formula; system; functional; shortest Cu-Si distance from the solute [Å]; shortest Cu-Mo distance from the solute [Å]; Bader charge of the Cu solute [e]; Voronoi volume of the Cu solute [Å³]
copper substituted for silicon at the (112)[1-10] symmetrical tilt grain boundary in C11b-structured MoSi2; most stable solute configuration, Γ = 1/0.82 atoms/nm²; r2SCAN; 2.17; 2.54; -0.42; 13.4